Computed values

compound; theory; remark; on-terrace surface-diffusion hopping rate per path at 25 °C [s⁻¹]; on-terrace surface-diffusion hopping rate per path at 100 °C [s⁻¹]; on-terrace surface-diffusion hopping rate per path at 250 °C [s⁻¹]; on-terrace surface-diffusion hopping rate per path at 400 °C [s⁻¹]
single Al adatom at a square-microfacet (A-type) step on the Au(111) surface; transition-state theory on r²SCAN+rVV10; "this method missed its lab check on barriers; the adatom is metastable, as it's lower once it enters or rearranges the surface; only a scale, as the barrier is under 3 kT"; 2.1e+11; 3.8e+11; 7.3e+11; 1e+12
single Hf adatom at a square-microfacet (A-type) step on the Ru(0001) surface; transition-state theory on RPBE with PBEsol's prefactor; the same calculation in r2SCAN+rVV10 missed its lab check on barriers; 1.1e+07; 1.2e+08; 1.9e+09; 8.8e+09
single Zr adatom at a square-microfacet (A-type) step on the Cu(111) surface; transition-state theory on RPBE with r²SCAN+rVV10's prefactor; "the same calculation in r2SCAN+rVV10 missed its lab check on barriers; the adatom is metastable, as it's lower once it enters or rearranges the surface; only a scale, as the barrier is under 3 kT"; 3.1e+11; 4.4e+11; 6.4e+11; 7.9e+11